DFT results

When (cyclopentadienyl)tris(dimethylamido)hafnium adsorbed on a full inhibitor layer of 2,2,6,6-tetramethyl-3,5-heptanedione (enol) (bound by Hthd + OH* → C11H19O2* + H2O; 1.4 per nm²), less one molecule per cell, on amorphous SiO2 with 4.1 OH per nm² (1.45 nm² cell) is calculated with transition-state theory on optB88-vdW//r²SCAN+rVV10 (remark: not checked against measurements; one patch of a glass that a learned potential made; the slab has a lower form; with estimated vibrations), the Arrhenius Ea for molecular desorption at 250 °C is 1.22 eV, the log10 of the first-order rate constant for molecular desorption in s⁻¹ at 150 °C is 4.5, the log10 of the first-order rate constant for molecular desorption in s⁻¹ at 250 °C is 7.4 and the log10 of the first-order rate constant for molecular desorption in s⁻¹ at 350 °C is 9.2.